First-principles data

Within DFT-PBEsol, BiCuSF2 (Cmcm) is found to have a hole conductivity effective mass (directional harmonic mean) of 0.695 m_0, an isotropic shear modulus μ (Hill approximation) of 15.19 GPa, a Young's modulus (Voigt–Reuss–Hill average) of 41.23 GPa, a Poisson's ratio νH in the Hill approximation of 0.357 and an isotropic aggregate VP of 3.233 km s⁻¹.
A (110)-oriented surface of Ni2PdCo (P4/mmm) (thickness t = 9.1 Å) was studied in DFT (LDA), where its electronic DOS in a window of about ±0.2 eV centered on the Fermi energy equals 1.345 states/eV per atom, its spin polarization P close to the Fermi level equals -68.69 % and its highest spin moment of any atom equals 1.884 μ_B.
A (001)-oriented surface of Pt8W (I4/mmm) (thickness t = 7.8 Å) was studied in r2SCAN+SOC (remark: doubtful: it includes the strain energy of another functional's geometry), where its surface energy equals 2.3 J/m².
Within DFT-r2SCAN, substitutional cadmium on the gold site in In3Au3Pd2 (P31m) (1 out of 9) is found to have an a-axis lattice constant of 7.227 Å, a c-axis length of 3.315 Å, an average of the 12 shortest interatomic distances from the doping site of 3.058 Å and a relative change in volume per atom of 1.037 %.